[PBE+D3(BJ)] SbVSe4 (P-6m2), +2% (0001) biaxial strain: cell length a = 3.538 angstrom, cell length c = 12.60 angstrom, crystallographic density D_x = 5.939 g/cm3, mean nearest-neighbour distance = 2.669 angstrom, shortest center-to-vertex distance in the Se coordination polyhedron = 2.552 angstrom, first-shell Se bond distance (max.) = 2.786 angstrom